compound; symmetry; theory; result
Ba6Ge2NH; P21/c; r²SCAN+rVV10; splitting of the top two valence bands 0.00 eV
ScCu5Al2; P4/mmm; r2SCAN; "average Sc Bader charge 1.49 e; average Cu Bader charge -0.72 e; average Al Bader charge 1.06 e"